We ran r2SCAN+U on the (121̄) surface plane of monoclinic Mn₂O(BO₃) (P2₁/c) (top layer O, then O, O and 2 O, from the bulk band edges) and found that its E_vac − E_CBM is 4.01 eV.
We ran r²SCAN on the alpha-CdP₂ (010) surface (top layer P, then Cd, from the bulk band edges) and found that its E_vac − E_CBM is 3.57 eV.
When the monoclinic AuIn₅Te₈ (100) surface (C2) (top layer InTe₂, then Te, from the bulk band edges) is calculated with HSE, the E_vac − E_CBM is 4.16 eV.
We ran r²SCAN on the orthorhombic Ru₂Si₃ (100) surface (top layer a half-occupied layer of Si, then Si and 2 Ru, from the bulk band edges) and found that its E_vac − E_CBM is 4.27 eV.